Simulation summary

additional B atom in a-Ti35Al15N50, not ZPE-corrected, mean across cells
functional: PBEsol on rescaled r2SCAN geometries
remark: not checked against measurements; the glass itself settled at a saddle, which makes this unsure; a cell of the glass isn't fully settled; the settled glass's own saddles weren't calculated, which makes the barrier unsure; for H in metallic glasses such barriers are mostly above the measured ones; a learned potential made the glass
activation energy of permeation per B atom, w.r.t. α-rhombohedral B: 2.34 eV